Calculated properties

YScAu2Ge2 (P3m1), +1.6% biaxial strain in the (0001) plane / DFT (r2SCAN) / lowest optical phonon at the zone centre (negative if imaginary): 67.24 cm⁻¹
1T-nickel ditelluride / r2SCAN+rVV10 (remark: without LO-TO splitting) / highest zone-center phonon: 227 cm⁻¹
LaAgTe (P4/nmm) / HISS / volume: 30.0 Å³ per atom
Ta2O5 (Pmmn), +2% uniaxial strain along [001] / DFT (r2SCAN) / mean transverse strain: -0.378 %